Calculated properties

- Cu (111), bare, reaction [C5H4N]* + Ru(PhEt)(Et-chd) → [C5H4N]Ru(PhEt)* + Et-chd (Ru(PhEt)(Et-chd) = (1-ethyl-1,4-cyclohexadiene)(ethylbenzene)ruthenium) at a full inhibitor layer of pyridine (bound by pyridine → C5H4N* + ½ H2; 4.7 per nm²), less one molecule per cell,, supercell area 1.48 nm², p_gas = 10 Pa: transition-state theory on r2SCAN+rVV10 (remark: not checked against measurements; from a constrained structure, not a true saddle; with estimated vibrations) base-10 logarithm of the per-site net rate in s⁻¹ at 150 °C, assuming no competing reactions -21.9, base-10 logarithm of the per-site net rate in s⁻¹ at 250 °C, assuming no competing reactions -17.6, base-10 logarithm of the per-site net rate in s⁻¹ at 350 °C, assuming no competing reactions -14.7